First-principles data

4H-SiC, pair made of an As atom occupying a Si lattice site and a vanadium atom occupying a Si lattice site, 4H polytype, charge 0, spin 1, on the hexagonal site of Si and the quasi-cubic site of Si, about Cs symmetry, nucleus: Si with 4 C at 1.84 to 1.90 Å, 3.1 Å from the atom with the most spin, mean of 2 alike
functional: r2SCAN on HSE06 geometries
spin-up minus spin-down electron count in the atom's Voronoi cell: 0.011 electrons

alpha-Al₂O₃ (R3̄c), pair made of a Mg atom occupying an Al lattice site and an Y atom occupying an Al lattice site, charge +2, spin 3/2, about C1 symmetry, nucleus: Y with 8 O at 2.07 to 3.00 Å, part of the defect, 3.05 Å from the atom with the most spin
functional: PBEsol on HSE06 geometries
spin-up minus spin-down electron count in the atom's Voronoi cell: 0.021 electrons

monoclinic HfO₂, pair made of a F atom occupying an O lattice site and a Sr atom occupying a Hf lattice site, charge 0, spin 1/2, on the O site with 3 Hf at a mean 2.08 Å, about C1 symmetry, nucleus: Hf with 7 O at 1.97 to 2.32 Å, 2.1 Å from the atom with the most spin
functional: r2SCAN on HSE06 geometries
remark: this charge is never the stable one
spin-up minus spin-down electron count in the atom's Voronoi cell: -0.011 electrons

Si, pair made of substitutional Sn and the Cr interstitial, charge +1, spin 5/2, about C2v symmetry, nucleus: Si with 3 Si at 2.32 to 2.39 Å, 1 Cr at 2.51 Å and 1 Sn at 2.61 Å, 2.51 Å from the atom with the most spin, mean of 2 alike
functional: PBEsol on HSE06 geometries
spin-up minus spin-down electron count in the atom's Voronoi cell: 0.130 electrons

wurtzite AlN (P63mc), Ir on Al's site, charge +1, spin 1/2, about C1 symmetry, nucleus: Ir with 4 N at 1.97 to 2.06 Å, part of the defect and with the most spin
functional: DFT-HSE06
spin-up minus spin-down electron count in the atom's Voronoi cell: 0.571 electrons
net s-electron spin within the atom's projector augmented-wave sphere: 0.026 electrons
p contribution to the site's PAW-sphere spin magnetisation: 0.018 electrons
integrated d spin density inside the atomic PAW sphere: 0.485 electrons

monoclinic ZrO₂, pair made of a La atom occupying a Zr lattice site and a Ti atom occupying a Zr lattice site, charge 0, spin 1/2, about C1 symmetry, nucleus: La with 7 O at 2.24 to 2.50 Å, part of the defect, 4.49 Å from the atom with the most spin
functional: DFT-HSE06
remark: a lower, rearranged state exists
spin-up minus spin-down electron count in the atom's Voronoi cell: 0.009 electrons
net s-electron spin within the atom's projector augmented-wave sphere: 0.001 electrons
p contribution to the site's PAW-sphere spin magnetisation: 0.005 electrons
integrated d spin density inside the atomic PAW sphere: 0.001 electrons
f-electron spin density integrated over the atomic PAW sphere: 0.001 electrons

rutile SnO₂ (P4₂/mnm), Ca atom occupying a Sn lattice site, charge +1, spin 3/2, about Cs symmetry, nucleus: Sn with 6 O at 2.00 to 2.13 Å, 2.13 Å from the atom with the most spin
functional: PBEsol on HSE06 geometries
remark: the ground state is unsure; not a gapped ground state in this method
spin-up minus spin-down electron count in the atom's Voronoi cell: -0.006 electrons

HfZrO₄ (Pc), pair made of a C atom occupying an O lattice site and a Ta atom occupying a Hf lattice site, polar orthorhombic phase, Hf and Zr in alternate (001) planes, charge 0, spin 1/2, on the O site with 2 Hf and 1 Zr at a mean 2.11 Å, about C1 symmetry, nucleus: Ta with 1 C at 1.97 Å and 6 O at 2.04 to 2.26 Å, part of the defect, 1.97 Å from the atom with the most spin
functional: PBEsol on HSE06 geometries
remark: this charge is never the stable one
spin-up minus spin-down electron count in the atom's Voronoi cell: 0.074 electrons

GaP, pair made of a N atom occupying a P lattice site and a Ga-site vacancy, charge -1, spin 1, about C3v symmetry, nucleus: P with 3 Ga at 2.34 to 2.36 Å, with the most spin, mean of 3 alike
functional: DD-PBE0 on HSE06 geometries
spin-up minus spin-down electron count in the atom's Voronoi cell: 0.433 electrons

hexagonal La₂O₃ (P3̄m1), pair made of an Y atom occupying a La lattice site and an Y atom occupying a La lattice site, charge -1, spin 1/2, about C1 symmetry, nucleus: La with 7 O at 2.31 to 2.77 Å, 6.65 Å from the atom with the most spin
functional: DFT-HSE06
remark: the defect's images may have set the spin's place
spin-up minus spin-down electron count in the atom's Voronoi cell: 0.005 electrons
integrated d spin density inside the atomic PAW sphere: 0.003 electrons
f-electron spin density integrated over the atomic PAW sphere: 0.002 electrons

Si₂N₂O (Cmc2₁), pair made of a C atom occupying a N lattice site and a P atom occupying a Si lattice site, charge -1, spin 1/2, about C1 symmetry, nucleus: P with 1 C at 1.71 Å, 1 O at 1.74 Å and 2 N at 1.74 to 1.86 Å, part of the defect and with the most spin
functional: DD-PBE0 on HSE06 geometries
remark: this charge is never the stable one
spin-up minus spin-down electron count in the atom's Voronoi cell: 0.459 electrons

α-quartz SiO₂, pair made of a Ga atom occupying a Si lattice site and a Ga atom occupying a Si lattice site, charge -1, spin 1/2, about C1 symmetry, nucleus: Si with 4 O at 1.58 to 1.63 Å, 3.62 Å from the atom with the most spin
functional: DD-PBE0 on HSE06 geometries
spin-up minus spin-down electron count in the atom's Voronoi cell: 0.000 electrons

zircon (ZrSiO₄), pair made of a P atom occupying a Si lattice site and an Y atom occupying a Zr lattice site, charge +1, spin 1/2, about Cs symmetry, nucleus: P with 4 O at 1.53 to 1.54 Å, part of the defect, 5.29 Å from the atom with the most spin
functional: r2SCAN on HSE06 geometries
spin-up minus spin-down electron count in the atom's Voronoi cell: 0.000 electrons

InGaZnO4 (P2/m), Li on Zn's site next to interstitial F, Ga and Zn ordered in rows, charge -1, spin 1/2, about C1 symmetry, nucleus: F with 1 Li at 1.80 Å, 1 Ga at 1.87 Å and 1 Zn at 2.13 Å, part of the defect, 2.19 Å from the atom with the most spin
functional: DFT-HSE06
spin-up minus spin-down electron count in the atom's Voronoi cell: 0.061 electrons
net s-electron spin within the atom's projector augmented-wave sphere: 0.001 electrons
p contribution to the site's PAW-sphere spin magnetisation: 0.060 electrons

Ge, substitutional Co, at the measured lattice, charge -1, spin 1, about C3v symmetry, nucleus: Ge with 1 Co at 2.39 Å and 3 Ge at 2.44 to 2.46 Å, 2.39 Å from the atom with the most spin
functional: DD-PBE0 on HSE06 geometries
remark: a mean over unlike nuclei or directions; sensitive to the k-mesh
spin-up minus spin-down electron count in the atom's Voronoi cell: -0.056 electrons

InP, pair made of a Si atom occupying an In lattice site and a P-site vacancy, charge +1, spin 1/2, about Cs symmetry, nucleus: Si with 3 P at 2.28 Å, part of the defect and with the most spin
functional: DD-PBE0 on HSE06 geometries
spin-up minus spin-down electron count in the atom's Voronoi cell: 0.488 electrons

bixbyite In₂O₃ (Ia3̄), pair made of a N atom occupying an O lattice site and a Ti atom occupying an In lattice site, charge +3, spin 1/2, on the In site with 6 O at a mean 2.19 Å, about C1 symmetry, nucleus: Ti with 5 O at 1.94 to 2.00 Å and 1 N at 1.97 Å, part of the defect, 1.97 Å from the atom with the most spin
functional: r2SCAN on HSE06 geometries
spin-up minus spin-down electron count in the atom's Voronoi cell: -0.022 electrons

wurtzite GaN (P63mc), F on N's site next to Mn on Ga's site, charge -1, spin 5/2, about C1 symmetry, nucleus: Mn with 3 N at 2.04 to 2.09 Å and 1 F at 2.09 Å, part of the defect and with the most spin
functional: r2SCAN on HSE06 geometries
spin-up minus spin-down electron count in the atom's Voronoi cell: 4.470 electrons